Li(111) (Im-3m)/MoS2(0001) (R3m) interface by r2SCAN+rVV10 → minimum distance across the interface d_min 2.41 Å, interface dipole -1.88 eV
BaI2(001) (Pnma)/MoSe2(0001) (P6_3/mmc) heterointerface by r2SCAN+rVV10 with HSE06 band edges → VBO (film relative to the substrate) -0.287 eV, CBO (film relative to the substrate) 2.21 eV
Ni(111)/SrO-terminated SrTiO3(001) stack by r2SCAN+rVV10 (remark: this method failed a lab check: a work of adhesion's change between two substrates) → ideal work of separation 1.03 J/m^2, metal–substrate work of adhesion W_a (not exceeding 2σ_metal) 1.03 J/m^2, contact angle 126 deg
BaAgP(11-20) (P6_3/mmc)/Li3As(10-10) (P6_3/mmc) heterointerface by r2SCAN+rVV10 with HSE06 band edges → VBO (film relative to the substrate) 0.242 eV, CBO (film relative to the substrate) -0.105 eV
Fe3Pd4 (space group I4/mmm) by r2SCAN → theoretical density 10.14 g/cm³, energy relative to the most stable decomposition products 7 meV/atom, cohesive energy 4.48 eV per atom, total DOS at the Fermi energy 0.61 per eV per atom
I4/m Zr5Te4(100) on Fm-3m Cu(111) by r2SCAN+rVV10 → ideal work of separation 1.18 J/m^2, minimum distance across the interface d_min 2.48 Å, contact potential difference (CPD) -1.46 eV
P213 PtAl(100) on P21/c MoO2(010) by r2SCAN+rVV10 → ideal work of separation 1.38 J/m^2, minimum distance across the interface d_min 1.79 Å, contact potential difference (CPD) -1.53 eV
NiAl(110) (Pm-3m)/V3Ge(110) (Pm-3n) interface by r2SCAN+rVV10 → ideal work of separation 4.30 J/m^2, minimum distance across the interface d_min 2.47 Å, contact potential difference (CPD) 0.920 eV
In0.875Al0.125As–In0.6875Al0.3125As0.875Sb0.125 heterointerface, pseudomorphic on GaSb(001) by HSE06 with spin–orbit coupling → CBO (second layer relative to the first layer) 0.205 eV, VBO (first layer relative to the second layer) -0.0649 eV, calculated E_g(first layer) 0.448 eV, calculated E_g(second layer) 0.588 eV
wurtzite-derived Zn2PN3 by r2SCAN → bulk modulus 195 GPa
VB(010) (Cmcm)/Al(100) (Fm-3m) interface by r2SCAN+rVV10 → ideal work of separation 3.72 J/m^2, minimum distance across the interface d_min 2.36 Å, contact potential difference (CPD) -0.322 eV
PbF2(111) (Fm-3m)/Rb2PtS2(011) (Immm) interface by r2SCAN+rVV10 → ideal work of separation 0.413 J/m^2, minimum distance across the interface d_min 2.64 Å, interface dipole 1.36 eV